DFT results

According to HSE, Ni6GaAl5 in Cmmm (remark: doubtful: it includes the strain energy of another functional's geometry) has an E_f of -0.68 eV atom⁻¹.
At the GGA-PBEsol level, tetragonal SrNi2Ge2 (strontium nickel germanide) in No. 139 shows a mean atomic volume of 17.3 Å3/atom.
According to HSE, the (100) surface of Rb3O4F in I4/mmm (10.1 Å film) has a work function φ of 4.06 eV.
According to r²SCAN, orthorhombic MgCu2SnSe4 (magnesium copper tin selenide) in No. 31 has a lattice constant a of 8.171 Å, a lattice constant b of 7.024 Å, a c-axis length of 6.702 Å, a ρ_calc of 5.060 g/cm3, an average nearest-neighbor distance of 2.457 Å and a smallest interatomic separation of 2.414 Å. In experiments on MgCu2SnSe4 (tetragonal, I-42m), the density is 5.188 g/cm³ (directly measured density).
According to vdW-DF2, a (101) slab of tetragonal BaCo2N2 (barium cobalt nitride) in No. 140 (10.0 Å thick film) (remark: doubtful: it includes the strain energy of another functional's geometry) has an E_surf of 0.85 J/m².
According to optB88-vdW, a 2D sheet of trigonal HgGaTeI in No. 156 (1L) (remark: doubtful: it includes the strain energy of another functional's geometry) has an E_f of -0.43 eV atom⁻¹.
At the HSE12s level, a (010) slab of orthorhombic Ca3Mg2In3 intermetallic in No. 71 (9.8 Å thick film) (remark: doubtful: it includes the strain energy of another functional's geometry) shows an E_surf of 0.58 J/m².
At the HSE level, a (010)-oriented orthorhombic MnBiS2Cl surface in No. 62 (3.8 Å thick film) (remark: not the ground state) shows a computed electronic band gap of 2.85 eV.
At the TASK level, Cr2CoGaO6 in R3 (remark: doubtful: the moment doesn't fit the electron count, so bands are partly filled on this k-mesh) shows a maximum spin magnetic moment on a single atom of 3.029 Bohr magnetons.
At the r²SCAN level, a neutral Ga vacancy (site 2 of 3) in Ga3AlN4 in R3m (32-atom cell, from the pure elements) shows an energy of formation of 7.17 eV.
At the TM level, the (11-20) surface of VPdS2 in P-6m2 (9.2 Å film) shows a work function φ of 4.63 eV.
According to HSE, Cs2In2As2O in C2/m has a mean atomic volume of 30.3 Å3/atom.